Crystal, Case, Functional, ⟨Gd–N⟩ [Å], Smallest intermolecular C–H separation [Å], Shortest intermolecular hydrogen–hydrogen contact distance [Å], Shortest intermolecular carbon–carbon contact distance [Å]
solid Gd(C13H32N3Si2)(hmds)2 (C13H32N3Si2 has SMILES CC(C)N=C([N-]C(C)C)N([Si](C)(C)C)[Si](C)(C)C), "molecular crystal, space group P21/c, 4 formula units per primitive cell, hypothetical packing copied from the Ce analogue", rev-vdW-DF2, 2.316, 2.76, 2.19, 3.64